[optB88-vdW] Ca2AgGa3Al4 (P-4m2, No. 115), neutral Ca interstitial, 30 atoms per supercell: mean density of states in a window of roughly ±0.4 eV centred on E_F = 0.306 states/eV per atom
[r2SCAN] In5N2PAs2 (Cm, No. 8), S substitutional on As, 1 in every 6 substituted: mean density of states in a window of roughly ±0.4 eV centred on E_F = 0.107 states/eV per atom
[r2SCAN] IrCoZn (I4mm, No. 107), Fe substitutional on Co, 1 in every 9 substituted: mean density of states in a window of roughly ±0.4 eV centred on E_F = 0.690 states/eV per atom, spin polarization ratio near the Fermi energy = -14.06 %, total spin moment per cell = 21.18 μB, highest spin moment of any atom = 2.820 μB
[PBEsol] B2 CoGa (Pm-3m, No. 221), Hg substitutional on Ga, 1 in every 16 substituted: mean density of states in a window of roughly ±0.4 eV centred on E_F = 0.610 states/eV per atom
[rVV10] ZrTi2SnS8 (P2/m, No. 10), Ga substitutional on Sn, 1 in every 4 substituted: mean density of states in a window of roughly ±0.4 eV centred on E_F = 0.240 states/eV per atom
[optB88-vdW] ZrAuInSn (Pmmm, No. 47), neutral vacancy on the Au sublattice, 32 atoms per supercell: mean density of states in a window of roughly ±0.4 eV centred on E_F = 0.430 states/eV per atom
[r2SCAN] CoSeS (P213), Te substituting for S, 1 in 8: mean density of states in a window of roughly ±0.4 eV centred on E_F = 0.737 states/eV per atom
[SOGGA] Mg2NiIn8 (P4/mmm, No. 123), neutral interstitial C atom, 33 atoms per supercell: mean density of states in a window of roughly ±0.4 eV centred on E_F = 0.421 states/eV per atom
[HISS] Ca4PdAg (P4/mcc, No. 124): mean density of states in a window of roughly ±0.4 eV centred on E_F = 0.574 states/eV per atom
[SOGGA11] alpha-TiCr2, In substitutional on Cr, 1 in every 16 substituted: mean density of states in a window of roughly ±0.4 eV centred on E_F = 0.879 states/eV per atom
[PBEsol] Cu3GeTe4 (I-42m, No. 121), neutral interstitial He atom, 32 atoms per supercell: mean density of states in a window of roughly ±0.4 eV centred on E_F = 0.397 states/eV per atom
[PBEsol] Sc3AgIn2 (P-3m1), Zn substituting for Ag, 1 in 6: mean density of states in a window of roughly ±0.4 eV centred on E_F = 0.813 states/eV per atom
[HSE06] L12 TiIr3 (Pm-3m), Cu substituting for Ir, 1 in 24: mean density of states in a window of roughly ±0.4 eV centred on E_F = 0.491 states/eV per atom
[r²SCAN+SOC] W3Si5C8 (Pm), N substituting for C (site 6 of 8), 1 in 16 (remark: doubtful: the cells may differ in a second way, such as a distortion that only some of them made, so their differences needn't come from the stated change): mean density of states in a window of roughly ±0.4 eV centred on E_F = 0.254 states/eV per atom
[HSE06] Zr2VAl3 (R-3m, No. 166): mean density of states in a window of roughly ±0.4 eV centred on E_F = 0.613 states/eV per atom
[LDA] Sc5BiTe4 (Immm), neutral N interstitial, 30-atom cell: mean density of states in a window of roughly ±0.4 eV centred on E_F = 0.637 states/eV per atom
[r2SCAN] TiCoNiZn (F-43m), Pd substituting for Co, 1 in 8: mean density of states in a window of roughly ±0.4 eV centred on E_F = 0.453 states/eV per atom, spin polarization ratio near the Fermi energy = 40.51 %
[rev-vdW-DF2] Ca2NiAgC (P4/mmm), neutral Ag vacancy, 30-atom cell: mean density of states in a window of roughly ±0.4 eV centred on E_F = 0.419 states/eV per atom
[r2SCAN] Nb2MoZn (P4/mmm, No. 123), Ti substitutional on Nb, 1 in every 16 substituted: mean density of states in a window of roughly ±0.4 eV centred on E_F = 0.533 states/eV per atom
[PBEsol] Mg2In4Ga (P1, No. 1), Si substitutional on In (site 8 of 8), 1 in every 16 substituted: mean density of states in a window of roughly ±0.4 eV centred on E_F = 0.414 states/eV per atom
[r2SCAN] Al4N2PAs (P3m1, No. 156), neutral vacancy on the N sublattice (site 2 of 2), 32 atoms per supercell: mean density of states in a window of roughly ±0.4 eV centred on E_F = 0.118 states/eV per atom
[BEEF-vdW] Fe5Co2Ni5 (C2/m, No. 12): mean density of states in a window of roughly ±0.4 eV centred on E_F = 0.904 states/eV per atom, spin polarization ratio near the Fermi energy = -56.51 %, highest spin moment of any atom = 2.657 μB
[r2SCAN] TiSiNbGe3 (C2, No. 5), neutral Si on the Nb site, 36 atoms per supercell: mean density of states in a window of roughly ±0.4 eV centred on E_F = 0.359 states/eV per atom
[HSE06] In5Al2N3As4 (R3m, No. 160), P substitutional on As (site 4 of 4), dopant: P, 8.33%: mean density of states in a window of roughly ±0.4 eV centred on E_F = 0.057 states/eV per atom